Calculated properties

With PBEsol, we obtain for a (001)-oriented surface of gold (I4/mmm) (10.1 Å thick film) a γ_surf of 1.41 J/m^2. In experiments on Au (Fm-3m), the mean surface energy is 1.4 J/m² (solid-vapor).

Calculations on a (001)-oriented surface of TiMoAl₄ (C2/m) (18.1 Å thick film) with EAM (force field) yield a γ_surf of 1.47 J/m^2.

Calculations on the (0001) surface of ScInO3 (R-3) (18.9 Å film) with MACE-MPA-0 (machine-learned potential) yield a γ_surf of 1.33 J/m^2.

Calculations on a (112̄0)-oriented surface of WC-type niobium nitride (P6̄m2) (7.3 Å thick film) with PBE (remark: doubtful: it includes the strain energy of another functional's geometry) yield a γ_surf of 3.03 J/m^2.

With PET-OMAD-S (machine-learned potential), we obtain for a (100)-oriented surface of HfZrC₂ (P4/nmm) (6.6 Å thick film) a γ_surf of 3.43 J/m^2.

With PET-OMAD-S (machine-learned potential), we obtain for a (112̄0)-oriented surface of CdZnSSe (P3m1) (6.2 Å thick film) a γ_surf of 0.38 J/m^2.

With PET-MAD-S 1.6 (machine-learned potential), we obtain for a (101̄0)-oriented surface of Cu₂Al₃ (P3̄m1) (7.2 Å thick film) a γ_surf of 1.64 J/m^2.

Calculations on a (112̄0)-oriented surface of CaZn₂P₂ (P3̄m1) (4.0 Å thick film) with PBEsol yield a γ_surf of 0.82 J/m^2.

With PET-MAD-S 1.6 (machine-learned potential), we obtain for the (001) surface of MnP-type PdSi (Pnma) (12.3 Å film) a γ_surf of 1.62 J/m^2.

With PBE+U, we obtain for the (11-20) surface of delafossite LaCuO2 (R-3m) (7.6 Å film) (remark: doubtful: it includes the strain energy of another functional's geometry) a γ_surf of 0.69 J/m^2.

Calculations on a (110)-oriented surface of In₃Sn₂ (C2/m) (4.6 Å thick film) with PET-OMAD-S (machine-learned potential) yield a γ_surf of 0.46 J/m^2.

With EAM (force field), we obtain for a (001)-oriented surface of AgCu (C2/m) (4.3 Å thick film) a γ_surf of 1.20 J/m^2.